Task: estimate the r2SCAN result for Sr₂Ti₂O₅ in Imma, #74.
Answer: nearest-neighbour Ti–O distance 1.90 Å and nearest-neighbour Sr–O distance 2.60 Å

Task: estimate the r2SCAN with HSE06 band edges result for Nb incorporated on the Hf sublattice in RbLiHfS₃ in Cmcm, #63.
Answer: number of singly occupied orbitals in the +1 charge state 0.00, number of singly occupied orbitals in the 0 charge state 1, number of singly occupied orbitals in the -1 charge state 2 and number of singly occupied orbitals in the -2 charge state 3

Task: estimate the r2SCAN result for the (210) surface of CrAl2 in Pnma (ending in CrAl2 over CrAl2).
Answer: surface energy per unit area 1.2 J/m2

Q: What does r2SCAN give for a (1 0 0)-oriented surface of natisite-type Na₂TiGeO₅ (top layer half a layer of Na, then O)?
A: The surface energy per unit area is 1.1 J/m2.

Q: What does r2SCAN give for the (011) surface of CaAuSn in Imm2 (ending in Au over Ca and, on the other side, ending in CaSn over Au)?
A: The mean surface energy γ is 0.69 J/m2 and the average of the principal surface stresses (mean of both faces, tension positive) is 0.4 N/m.

Q: What does HSE06 give for N incorporated on the O sublattice in bixbyite Dy₂O₃?
A: The emission FWHM at 300 K for electron capture in charge state 0 is 0.63 eV.

Q: What does r2SCAN with HSE06 band edges give for Si incorporated on the Ge sublattice in cristobalite-type GeO₂ in P4₁2₁2, #92 (in the growth that favours it most)?
A: The E_f(q = 0, EF = E_VBM) is 0.01 eV.

Task: estimate the r2SCAN result for the (101) surface of CaFe4Al8 in I4/mmm (ending in Al over Al and Fe2Al2).
Answer: WF 4.2 eV

Q: What does HSE06 give for F incorporated on the Se sublattice in MgGa₂Se₂S₂ in R-3m, #166?
A: The (+1/−1) CTL above the VBM is 1.59 eV and the (+1/−1) CTL below the CBM is 0.79 eV.

Task: estimate the r2SCAN result for a (1 0 0)-oriented surface of Nd₂CdGe₂ in P4/mbm, #127 (top layer Ge, then Nd).
Answer: WF 3.6 eV

Q: What does r2SCAN give for a (0 0 1)-oriented surface of ordered BeSnAs₀.₅P₁.₅ in C2, #5 (top layer half a layer of As, then Sn)?
A: The surface energy per unit area is 1.0 J/m2.

Q: What does r2SCAN with HSE06 band edges give for a missing O atom in corundum (Al₂O₃)?
A: The (+2/+1) CTL above the VBM is 3.48 eV, the (+2/+1) CTL below the CBM is 4.61 eV, the (+1/0) CTL above the VBM is 4.18 eV, the (+1/0) CTL below the CBM is 3.91 eV, the (0/−1) CTL above the VBM is 8.01 eV and the (0/−1) CTL below the CBM is 0.08 eV.

Task: estimate the r2SCAN result for a dilute B solute on Ge's site in TaRhGe in Pnma.
Answer: solution energy at the solubility limit 0.90 eV and solute relaxation volume -7.7 Å³ per solute atom

Q: What does HSE06 give for a (1 0 0)-oriented surface of Cu₂CdSnSe₂S₂ in Fmm2, #42 (top layer CdSnS₂, then Cu₂Se₂, from the bulk band edges)?
A: The CBM depth below vacuum is 4.5 eV.

Task: estimate the r2SCAN+rVV10 with HSE06 band edges result for a missing Bi atom in antiperovskite Sr₃BiN (in the growth that favours it most) (remark: further charges may be stable).
Answer: energy of defect formation with the Fermi level at the gap centre 0.53 eV

Task: estimate the r2SCAN result for a (0 1 1)-oriented surface of Na₃BeAlSi₂O₈ in P2₁2₁2, #18 (top layer 2 O, then Be, from the bulk band edges).
Answer: VBM depth below vacuum 6.9 eV

Task: estimate the HSE06 result for Al migration by the interstitial mechanism in ZnTe in F-43m (zinc-blende, charge +1).
Answer: 3D migration energy barrier Em 1.02 eV

Q: What does r2SCAN give for a neutral missing Al atom in Mo₃Al₂C in P4₁32, #213 (Al-rich)?
A: The change in total magnetic moment is 0.0 μ_B.

Q: What does r2SCAN+rVV10 give for a (0 0 1)-oriented surface of ordered AgTe₀.₅Se₁.₅ in Cc, #9 (top layer Se, then Ag₂Te)?
A: The WF is 4.9 eV.

Q: What does r2SCAN give for a (1 0 0)-oriented surface of C15 CaPd₂ in Fd-3m, #227 (top layer 2 Pd, then Ca)?
A: The WF is 4.1 eV.

Q: What does HSE06 give for the (110) surface of Mg3N2 in Ia-3 (ending in Mg3N over 2 N, from the bulk band edges)?
A: The CBM depth below vacuum is 2.3 eV.

Task: estimate the r2SCAN with HSE06 band edges result for Pb incorporated on the Bi sublattice in Bi₂Ti₂O₇ in C2/m, #12.
Answer: (+1/−1) CTL above the VBM 1.04 eV and (+1/−1) CTL below the CBM 2.82 eV

Q: What does HSE06 give for a defect pair of Cl incorporated on the S sublattice and Ti incorporated on the Mo sublattice in 2H-MoS₂ in P6₃/mmc, #194?
A: The binding energy (Cl_{S}⁺¹ + Ti_{Mo}⁻¹ -> (Cl_{S}–Ti_{Mo})⁰, isolated defects minus complex) is 0.97 eV and the binding energy (Cl_{S}⁺¹ + Ti_{Mo}⁻² -> (Cl_{S}–Ti_{Mo})⁻¹, isolated defects minus complex) is 1.43 eV.

Task: estimate the r2SCAN result for a (1 1 0)-oriented surface of Ba₂CaF₆ in Immm, #71 (top layer F, then 2 F).
Answer: Δz of surface F (positive away from the slab center) -0.18 Å

Q: What does r2SCAN+rVV10 with HSE06 band edges give for a native Mo interstitial in ordered W₀.₅Mo₀.₅S₂ in Cmm2, #35?
A: The number of singly occupied orbitals in the +2 charge state is 0.00, the number of singly occupied orbitals in the +1 charge state is 1, the number of singly occupied orbitals in the 0 charge state is 0.00 and the number of singly occupied orbitals in the -1 charge state is 1.

Q: What does r2SCAN give for AgBiFe₂O₆(O₂) in P1, #1?
A: The average volume per atom is 13 Å^3/atom.

Task: estimate the r2SCAN result for a random solid solution of Cr₂Ga₀.₅Al₀.₅C in P6₃/mmc, #194.
Answer: mean magnitude of ms(Cr) inside atomic spheres 1.78 μ_B, mean magnitude of ms(Al) inside atomic spheres 0.09 μ_B and mean magnitude of ms(Ga) inside atomic spheres 0.09 μ_B

Q: What does r2SCAN+U give for a (1 0 0)-oriented surface of columbite-type NiV₂O₆ (top layer O, then V)?
A: The Δz of surface O (positive away from the slab center) is -0.07 Å.

Task: estimate the r2SCAN+rVV10 with HSE06 band edges result for F incorporated on the S sublattice in BPS₄ in I222, #23.
Answer: (+1/0) CTL above the VBM 1.02 eV, (+1/0) CTL below the CBM 2.07 eV, (0/−1) CTL above the VBM 1.66 eV and (0/−1) CTL below the CBM 1.43 eV

Task: estimate the HSE06 result for F incorporated on the Se sublattice in Ba₂YAlSe₅ in P-1, #2 (site 2i at 0.01 0.76 0.51).
Answer: (+1/0) CTL above the VBM 2.48 eV and (+1/0) CTL below the CBM 0.05 eV

Q: What does HSE06 give for a missing Zn atom in ordered Mg₀.₅Zn₀.₅Se in P-4m2, #115?
A: The emission FWHM at 300 K for electron capture in charge state -1 is 0.38 eV.

Q: What does r2SCAN give for a random alloy of Al3YC3 in R-3m (remark: The cell didn't keep the structure that is given, since its atoms moved up to 1.2 Å from their sites, so its values are those of a distorted form)?
A: The mean bond length dav(Al–C) is 2.06 Å and the mean bond length dav(Y–C) is 2.35 Å.